Computed values

Within r2SCAN, chervetite (Pb₂V₂O₇) is found to have a bulk over shear modulus of 2.35, a longitudinal sound speed of 3.43 km/s, a transverse sound speed of 1.79 km/s, a mean sound speed of 2.00 km/s, a Debye temperature of 241 K and a minimum lattice thermal conductivity of 0.64 W/(m K).

Within r2SCAN, Al2 Au4 Sc1 Ti1 (space group P4/mmm) (remark: metallic, and in good metals electrons carry most of the heat) is found to have a bulk over shear modulus of 4.50, a longitudinal sound speed of 4.01 km/s, a transverse sound speed of 1.66 km/s, a mean sound speed of 1.88 km/s, a Debye temperature of 218 K and a minimum lattice thermal conductivity of 0.62 W/(m K).

Pt2 Si1 Sr2 (space group C2/c) was studied in r2SCAN (remark: metallic, and in good metals electrons carry most of the heat), where its bulk over shear modulus equals 2.13, its longitudinal sound speed equals 3.72 km/s, its transverse sound speed equals 2.00 km/s, its mean sound speed equals 2.23 km/s, its Debye temperature equals 234 K and its minimum lattice thermal conductivity equals 0.53 W/(m K).

Within r2SCAN+U, B1 F3 Fe3 O3 (space group P6₃/m) is found to have a bulk over shear modulus of 2.47, a longitudinal sound speed of 6.21 km/s, a transverse sound speed of 3.18 km/s, a mean sound speed of 3.57 km/s, a Debye temperature of 471 K and a minimum lattice thermal conductivity of 1.4 W/(m K).